First-principles data

* wurtzite AlN (P63mc), Pt on Al's site, charge -2, spin 1/2, about C1 symmetry, nucleus: Al with 4 N at 1.82 to 1.90 Å, 3.02 Å from the atom with the most spin: r2SCAN on HSE06 geometries quadrupole coupling eQVzz/h of ²⁷Al -4.78 MHz, net spin on the atom (in its Voronoi cell) 0.010 electrons
* α-aluminum(III) oxide, substitutional Y on the Al site complexed with a vacant Al site, charge 0, spin 1/2, about C1 symmetry, nucleus: Al with 6 O at 1.86 to 1.94 Å, 1.89 Å from the atom with the most spin: HSE06 (remark: a lower, rearranged state exists) quadrupole coupling eQVzz/h of ²⁷Al -3.69 MHz, field-gradient asymmetry η 0.77, net spin on the atom (in its Voronoi cell) -0.005 electrons, net s spin on the atom (in its PAW sphere) -0.002 electrons, net p spin on the atom (in its PAW sphere) -0.004 electrons, net d spin on the atom (in its PAW sphere) -0.001 electrons
* diamond-cubic Ge (Fd-3m), Al on Ge's site next to S on Ge's site, at the measured lattice, charge 0, spin 1/2, about C3v symmetry, nucleus: Al with 1 S at 2.41 Å and 3 Ge at 2.46 Å, part of the defect, 3.95 Å from the atom with the most spin: DD-PBE0 on HSE06 geometries (remark: the cell is far too small for this state; sensitive to the k-mesh) quadrupole coupling eQVzz/h of ²⁷Al 12.3 MHz, net spin on the atom (in its Voronoi cell) 0.013 electrons
* HfO2 (Pca21), Al on Hf's site next to Ta on Hf's site, charge -1, spin 1/2, about C1 symmetry, nucleus: Al with 6 O at 1.89 to 2.10 Å, part of the defect, 3.73 Å from the atom with the most spin: PBEsol on HSE06 geometries (remark: the electron may be partly the host's own; the sign means little, as η is near 1) quadrupole coupling eQVzz/h of ²⁷Al 2.22 MHz